Task: estimate the DFT (PBEsol) result for K2CrH5 (P4/mmm, #123).
Answer: lattice constant a 5.946 Å, lattice constant c 3.519 Å, density 1.805 g/cm³ and mean distance to the nearest neighbour 1.988 Å

Q: What does r2SCAN meta-GGA give for Hf4PtZn (Cmmm, #65)?
A: The lattice constant a is 4.524 Å, the lattice constant b is 11.37 Å, the lattice constant c is 4.533 Å, the density is 13.88 g/cm³ and the mean distance to the nearest neighbour is 2.888 Å.

Q: What does HSE06+D3 give for CCl4 (I-42m)?
A: The lattice constant a is 5.592 Å, the lattice constant c is 9.029 Å, the density is 1.809 g/cm³ and the mean distance to the nearest neighbour is 1.757 Å.

Task: estimate the r2SCAN meta-GGA result for Al2B (P-3m1, #164).
Answer: lattice constant a 2.943 Å, lattice constant c 10.04 Å, density 2.855 g/cm³ and mean distance to the nearest neighbour 2.285 Å